Simulation summary

We ran r2SCAN+rVV10, with faces that a learned potential relaxed and DFT didn't on LaInTe in P4/nmm and found that its formation energy of a 5 nm particle, from slabs that a learned potential relaxed and DFT didn't is -1.018 eV per atom.
We ran r2SCAN, with faces that a learned potential relaxed and DFT didn't on BaZnO2 in P3121 and found that its formation energy of a 5 nm particle, from slabs that a learned potential relaxed and DFT didn't is -2.127 eV per atom.
We ran r2SCAN+U, with faces that a learned potential relaxed and DFT didn't on KAgMo3O10 in Pnma and found that its formation energy of a 5 nm particle, from slabs that a learned potential relaxed and DFT didn't is -1.765 eV per atom.
When hexagonal TiTe in P-6m2 (face: (0 0 1)) is calculated with PBEsol, with faces that a learned potential relaxed and DFT didn't, the formation energy of a 5 nm particle, from slabs that a learned potential relaxed and DFT didn't is -0.557 eV per atom.
We ran r2SCAN+rVV10, with faces that a learned potential relaxed and DFT didn't on trigonal BaLa12 in P-3 and found that its formation energy of a 5 nm particle, from slabs that a learned potential relaxed and DFT didn't is 0.215 eV per atom.
We ran r2SCAN+rVV10, with faces that a learned potential relaxed and DFT didn't on trigonal BaLa11 in P-3m1 and found that its formation energy of a 5 nm particle, from slabs that a learned potential relaxed and DFT didn't is 0.244 eV per atom.
When KSe2 in I4/mcm is calculated with r2SCAN+rVV10, with faces that a learned potential relaxed and DFT didn't, the formation energy of a 5 nm particle, from slabs that a learned potential relaxed and DFT didn't is -0.663 eV per atom.
We ran r2SCAN+U+rVV10, with faces that a learned potential relaxed and DFT didn't on rhombohedral Ca3Ni2O6 in R-3c and found that its formation energy of a 5 nm particle, from slabs that a learned potential relaxed and DFT didn't is -2.167 eV per atom.